When an In atom (bonded to 6 O; 3.92 Å from the defect) at an O vacancy with one H 3.7 Å away (charge -1; as H on metal; the missing O was bonded to 3 In; the metals nearest to the vacant site are In at 1.9 Å, In at 2.0 Å, In at 2.4 Å, In at 2.7 Å and Zn at 4.0 Å) in amorphous InZnO_x (In/Zn = 5/1) is calculated with r2SCAN meta-GGA (remark: not checked against measurements; a learned potential made the glass; the structure isn't a minimum in HSE06; it may ionize in a larger cell; metals trap two of the electrons, and in HSE06 such forms are almost never as stable as charge +1; without the cell's charged background, about 0.2 eV higher per unit of positive charge; with the core hole its sign may differ), the initial-state contribution to the In 1s binding energy shift from the average over In atoms in the defect-free film is -0.33 eV and the initial-state In 1s core-level binding energy shift relative to the same atom in the defect-free structure is -0.63 eV. When an In atom (bonded to 6 O; 2.61 Å from the defect) at an O vacancy holding two H (charge +2; as one H on metal and a hydroxyl; the missing O was bonded to 4 In; nearest metals In at 1.9 Å, In at 2.0 Å, In at 2.4 Å, In at 2.6 Å and In at 3.3 Å) in amorphous InZnO_x (In/Zn = 2/1) is calculated with r2SCAN meta-GGA (remark: not checked against measurements; a learned potential made the glass; includes a lasting rearrangement of the glass; without the cell's charged background, about 0.2 eV higher per unit of positive charge; with the core hole its sign may differ), the initial-state contribution to the In 1s binding energy shift from the average over In atoms in the defect-free film is 0.22 eV and the initial-state In 1s core-level binding energy shift relative to the same atom in the defect-free structure is 0.28 eV. When an In atom (with a share of the trapped electrons; neighbours O at 2.14, 2.16, 2.17 and 2.28 Å; nearest metal In at 2.95 Å; 1.53 Å from the defect) at an O vacancy with one H 3.4 Å away (charge -1; as H on metal; the missing O was bonded to 2 In, 1 Ga and 1 Zn; the metals nearest to the vacant site are In at 1.5 Å, In at 1.8 Å, In at 2.6 Å, In at 2.8 Å and Ga at 3.4 Å) in amorphous indium gallium zinc oxide with an atomic ratio of In:Ga:Zn = 2:3:1 is calculated with r2SCAN meta-GGA (remark: not checked against measurements; a learned potential made the glass; metals trap two of the electrons, and in HSE06 such forms are almost never as stable as charge +1; without the cell's charged background, about 0.2 eV higher per unit of positive charge; with the core hole its sign may differ), the initial-state contribution to the In 1s binding energy shift from the average over In atoms in the defect-free film is 0.23 eV and the initial-state In 1s core-level binding energy shift relative to the same atom in the defect-free structure is 0.62 eV. We ran r2SCAN meta-GGA on an In atom (bonded to 5 O; to 6 O without the defect; 2.86 Å from the defect) at interstitial H (charge -1; as a hydroxyl; nearest metals Zn at 2.4 Å, Ga at 2.4 Å, Ga at 2.5 Å, Ga at 2.7 Å and In at 2.9 Å) in amorphous In-Ga-Zn oxide (In:Ga:Zn = 3:2:1) (remark: not checked against measurements; a learned potential made the glass; metals trap two of the electrons, and in HSE06 such forms are almost never as stable as charge +1; includes a lasting rearrangement of the glass; without the cell's charged background, about 0.2 eV higher per unit of positive charge; with the core hole its sign may differ) and found that its initial-state contribution to the In 1s binding energy shift from the average over In atoms in the defect-free film is -0.12 eV and its initial-state In 1s core-level binding energy shift relative to the same atom in the defect-free structure is 0.11 eV.